Calculated properties

Calculations on an O atom (bonded to 2 In, 1 Ga and 1 Zn; 3.87 Å from the defect) at an O vacancy holding one H (charge -1; as H on metal; the missing O was bonded to 1 In, 1 Ga and 1 Zn; nearest metals Zn at 1.7 Å, Ga at 1.7 Å, In at 2.3 Å, In at 2.8 Å and Zn at 3.2 Å) in amorphous mixed oxide of indium, gallium and zinc in the atomic proportions 2:1:3 with HSE06 on r²SCAN geometries (remark: such values missed their lab check; a learned potential made the glass; it may ionize in a larger cell; metals trap two of the electrons, and in HSE06 such forms are almost never as stable as charge +1; the sign means little, as η is near 1) yield a C_Q(¹⁷O) of -4.04 MHz. With LAK on r²SCAN geometries, we obtain for an O atom (bonded to 4 In; 3.11 Å from the defect) at an O vacancy with one H 2.1 Å away (charge -1; as H on metal; the missing O was bonded to 3 In; the metals nearest to the vacant site are In at 1.6 Å, In at 1.8 Å, In at 2.1 Å, In at 3.6 Å and In at 3.8 Å) in amorphous In2O3 (remark: such values missed their lab check; a learned potential made the glass; it may ionize in a larger cell; metals trap two of the electrons, and in HSE06 such forms are almost never as stable as charge +1) a C_Q(¹⁷O) of 2.23 MHz.